## Na₄CrSO₈ (Amm2, No. 38)
PET-MAD-S 1.6 (machine-learned potential) results
atomic volume: 12.9 Å3/atom

## Ti₂Ni₂In(100) (P4₂/mnm, No. 136), 13.7 Å film
r²SCAN results
remark: doubtful: it includes the strain energy of another functional's geometry
surface formation energy: 2.12 J m-2